First-principles data

When a CuScP2Se6 monolayer isostructural with monolayer CuInP2S6 (in a form with no polar shift, on the polar form's lattice) is calculated with LDA (remark: not checked against measurements; it has no polar well), the energy relative to the polar phase is 0.0 meV per 10-atom cell. When an AgLaP2S6 monolayer isostructural with monolayer CuInP2S6 (in a form with no polar shift, on the polar form's lattice) is calculated with GGA-PBEsol (remark: not checked against measurements), the energy relative to the polar phase is 190.22 meV per 10-atom cell.